## SnZn4Cu5 [No. 123]
HISS results
calculated band gap: 0.00 eV